Simulation summary

## Al(CH3)Cl2(a) → Al(CH3)Cl(a) + Cl(a) on the Al-terminated (10-11) face of Ni2Al3
harmonic transition-state theory on r²SCAN+rVV10//rev-vdW-DF2 results
remark: the same calculation in rev-vdW-DF2 missed its lab check on barriers
base-10 logarithm of the forward reaction rate constant in s⁻¹ at 200 °C: 8.3
base-10 logarithm of the forward reaction rate constant in s⁻¹ at 300 °C: 9.2
base-10 logarithm of the forward reaction rate constant in s⁻¹ at 400 °C: 9.7
lg(k_rev/s⁻¹) at 300 °C, site-normalised, unit coverages: 10.6
base-10 logarithm of the reactive sticking coefficient at 300 °C: 0.0